Q: What does r²SCAN+rVV10 give for EtNH2 adsorbed on bare α-Al2O3(0001) (coverage 0.73 per nm², intact)?
A: The closest bonding distance of adsorbate N to surface Al is 1.97 angstrom and the largest change in C-N bond length on adsorption is 0.031 angstrom.

Task: estimate the r²SCAN+rVV10 result for HNEtMe adsorbed on bare NiAl(110) (coverage 1.08 per nm², intact).
Answer: closest bonding distance of adsorbate N to surface Al 2.11 angstrom, largest change in C-N bond length on adsorption 0.030 angstrom and largest change in C-H bond length on adsorption -0.013 angstrom

Task: estimate the r²SCAN+rVV10 result for SiH3(NiPr2) adsorbed on bare AlN(10-10) (coverage 1.08 per nm², intact) (remark: at best metastable, as a reacted form is lower in r2SCAN+rVV10).
Answer: closest bonding distance of adsorbate N to surface Al 2.21 angstrom, largest change in Si-N bond length on adsorption 0.077 angstrom, largest change in C-N bond length on adsorption 0.063 angstrom and largest change in Si-H bond length on adsorption -0.033 angstrom

Q: What does rev-vdW-DF2 give for Me-amd adsorbed on Al/Rh-terminated RhAl(110) (Me-amd: N,N'-dimethylacetamidinate)?
A: The shortest interfacial N–Al bond, adsorbate N to surface Al is 1.93 angstrom, the shortest interfacial N–Rh bond, adsorbate N to surface Rh is 2.14 angstrom, the maximum C-N bond length within the adsorbate is 1.46 angstrom and the d(C–C) in the adsorbate is 1.51 angstrom.

Task: estimate the RPBE result for atomic N adsorbed on clean Al(111) (coverage 0.91 per nm²).
Answer: closest bonding distance of adsorbate N to surface Al 1.86 angstrom

Q: What does rev-vdW-DF2 give for CH3CH(CH3)NC(CH3)N adsorbed on Al/Co-terminated CoAl(110)?
A: The shortest interfacial N–Al bond, adsorbate N to surface Al is 1.89 angstrom, the shortest interfacial N–Co bond, adsorbate N to surface Co is 1.94 angstrom, the longest intra-adsorbate C-C bond length is 1.53 angstrom and the maximum C-N bond length within the adsorbate is 1.47 angstrom.